Task: estimate the HSE06 result for ordered YNiGe₀.₅Si₀.₅ (P6̄m2) (on the lattice of La2Ni2GeSi).
Answer: theoretical electronic band gap 0.0 eV